Computed values

Within MACE-MPA-0+D3(BJ) (machine-learned potential), LaScAl2O6 in I-42m is found to have a ΔH_f of -3.45 eV/atom. In3NSb2 in I-4m2 was studied in DFT-PBE, where its ΔH_f equals 0.22 eV/atom. Cu3Au-type VIr3 was studied in revPBE, where its ΔH_f equals -0.48 eV/atom. InScO3 in R32 was studied in WC (remark: doubtful: it includes the strain energy of another functional's geometry), where its ΔH_f equals -2.59 eV/atom. Within DFT-PBEsol, In6SbBi in P-6m2 (remark: doubtful: it includes the strain energy of another functional's geometry) is found to have a ΔH_f of 0.14 eV/atom. WMoCrN3 in R32 was studied in SevenNet-l3i5 (machine-learned potential), where its ΔH_f equals -0.34 eV/atom. Within PBE+D3, In2SeS in P-6m2 (remark: doubtful: it includes the strain energy of another functional's geometry) is found to have a ΔH_f of -0.57 eV/atom. Within SevenNet-0+D3(BJ) (machine-learned potential), LaSbAl2O6 in R32 is found to have a ΔH_f of -2.77 eV/atom. Ru2Ni2SiGe3 in Pm was studied in RPBE (remark: doubtful: it includes the strain energy of another functional's geometry), where its ΔH_f equals -0.31 eV/atom. Within PET-MAD-S 1.6 (machine-learned potential), La3Ge7 in Cmmm is found to have a ΔH_f of -0.60 eV/atom. Within DFT-PBE, Y2GaCd2As in Amm2 is found to have a ΔH_f of -0.58 eV/atom. LuGa2AlO6 in R3 (R3 ordering, 23% unlike pairs) was studied in DFT-PBE, where its ΔH_f equals -2.53 eV/atom. WMoAl10 in P312 was studied in AM05+SOC (remark: doubtful: it includes the strain energy of another functional's geometry), where its ΔH_f equals -0.19 eV/atom. Experimentally, BP (F-43m) has a formation enthalpy of -27.6 kcal/mol (cubic, 298 K). Within SCAN, zinc-blende BP is found to have a ΔH_f of -0.50 eV/atom. CrTiHfN3 in P3m1 was studied in DFT (LDA) (remark: doubtful: it includes the strain energy of another functional's geometry), where its ΔH_f equals -1.90 eV/atom. Within DFT-PBEsol, Mg3CdZn2Se6 in P3m1 is found to have a ΔH_f of -0.90 eV/atom.